Crystal & Case & Functional & Remark & Result \\
\hline
trigonal lithium niobate & $\mathrm{N_{O}}$ & r²SCAN & - & number of unpaired electrons per defect of charge +5 0.0; number of unpaired electrons per defect of charge +4 1; number of unpaired electrons per defect of charge -1 0.0; local magnetic moment on the N atom in charge state +4, within its PAW sphere 0.43 μ_B \\
amorphous In-Ga-Zn-O (In:Ga:Zn = 3:1:1) & O atom (neighbours Zn at 1.92 Å (which has 4 O), Zn at 1.94 Å (4 O), Zn at 1.96 Å (4 O), In at 2.17 Å (6 O); 2.98 Å from the defect) at an O vacancy (charge 0; the missing O was bonded to 2 In and 2 Zn; nearest metals In at 1.7 Å, Zn at 2.1 Å, In at 2.2 Å, Zn at 2.6 Å and Ga at 3.2 Å) & LAK on r2SCAN geometries & such values missed their lab check; a learned potential made the glass & ¹⁷O QCC (C_Q) 1.94 MHz; electric field gradient asymmetry parameter 0.33 \\
rearranged form of α-cristobalite SiO2(101) with NH2, after replacing 3.7 NH2 per nm² by Cl & reaction NH2(surface) + 1/2 Cl2(g) → Cl(surface) + 1/2 N2(g) + H2(g), 1.63 nm² slab cell & rev-vdW-DF2//r2SCAN+rVV10 & not checked against measurements; the surface is metastable, as it has a lower form & average ΔE of reaction over the coverage range from zero to the present coverage -0.28 eV \\
SiO2 on relaxed Si0.5Ge0.5(001) & Ge atom (bonded to 2 Si at 2.39 to 2.46 Å and 1 Ge at 2.53 Å; 0.0 Å from the defect's centre; 0.3 Å into the Si0.5Ge0.5 from the interface) at a Ge dangling bond (backed by two Si and one Ge) (charge -1; 0.3 Å into the Si0.5Ge0.5 from the interface) in a stack & HSE06 ΔSCF & atoms' shifts narrowly missed their lab check; one small model of the interface; the alloy is an ordered stand-in & ΔBE(Ge 2p) vs. the interior average of defect-free Si$_{0.5}$Ge$_{0.5}$ -1.26 eV \\